First-principles data

| compound | symmetry | case | theory | remark | result |
|---|---|---|---|---|---|
| Ti2Co3 | I4/mmm | on the lattice of Fe2Co3 | PBEsol+DMFT | - | largest long-lived d-shell local moment in the paramagnetic state 0.351 Bohr magnetons; largest equal-time local magnetic moment of any d shell 1.619 Bohr magnetons; quasiparticle mass enhancement factor m*/m_b 1.634 |
| FeIr3 intermetallic | I4/mmm | - | PBEsol+DMFT | - | largest long-lived d-shell local moment in the paramagnetic state 1.532 Bohr magnetons; largest equal-time local magnetic moment of any d shell 2.294 Bohr magnetons; quasiparticle mass enhancement factor m*/m_b 2.088 |
| Ta2Ru2RhCo3 intermetallic | C2/m | - | PBEsol+DMFT | - | largest long-lived d-shell local moment in the paramagnetic state 0.338 Bohr magnetons; largest equal-time local magnetic moment of any d shell 1.515 Bohr magnetons; quasiparticle mass enhancement factor m*/m_b 1.416 |
| YCo2Ni2Sn intermetallic | Cmmm | - | PBEsol+DMFT | - | largest long-lived d-shell local moment in the paramagnetic state 0.793 Bohr magnetons; largest equal-time local magnetic moment of any d shell 1.575 Bohr magnetons; quasiparticle mass enhancement factor m*/m_b 2.258 |
| MnFeNiGa intermetallic | F-43m | - | PBEsol+DMFT | - | largest long-lived d-shell local moment in the paramagnetic state 3.072 Bohr magnetons; largest equal-time local magnetic moment of any d shell 3.338 Bohr magnetons |
| magnesium iron oxide Mg3FeO4 | Pm-3m | - | PBEsol+DMFT | not the ground state | largest long-lived d-shell local moment in the paramagnetic state 3.832 Bohr magnetons; largest equal-time local magnetic moment of any d shell 3.853 Bohr magnetons |
| WRuIrCo intermetallic | Pmmm | - | PBEsol+DMFT | - | largest long-lived d-shell local moment in the paramagnetic state 0.124 Bohr magnetons; largest equal-time local magnetic moment of any d shell 1.519 Bohr magnetons; quasiparticle mass enhancement factor m*/m_b 1.200 |
| Co4MnFe3 intermetallic | Im-3m | - | PBEsol+DMFT | - | largest long-lived d-shell local moment in the paramagnetic state 3.389 Bohr magnetons; largest equal-time local magnetic moment of any d shell 3.584 Bohr magnetons |
| titanium silicide Ti3Si | Pm-3n | - | PBEsol+DMFT | - | largest long-lived d-shell local moment in the paramagnetic state 0.244 Bohr magnetons; largest equal-time local magnetic moment of any d shell 1.663 Bohr magnetons; quasiparticle mass enhancement factor m*/m_b 1.235 |
| TiNbWRu intermetallic | Pmmm | - | PBEsol+DMFT | - | largest long-lived d-shell local moment in the paramagnetic state 0.080 Bohr magnetons; largest equal-time local magnetic moment of any d shell 1.707 Bohr magnetons; quasiparticle mass enhancement factor m*/m_b 1.071 |
| NiPtCuAl intermetallic | Pmmm | - | PBEsol+DMFT | - | largest long-lived d-shell local moment in the paramagnetic state 0.054 Bohr magnetons; largest equal-time local magnetic moment of any d shell 0.972 Bohr magnetons; quasiparticle mass enhancement factor m*/m_b 1.233 |
| Nb3Ta2Mo intermetallic | Amm2 | - | PBEsol+DMFT | - | largest long-lived d-shell local moment in the paramagnetic state 0.132 Bohr magnetons; largest equal-time local magnetic moment of any d shell 1.745 Bohr magnetons; quasiparticle mass enhancement factor m*/m_b 1.076 |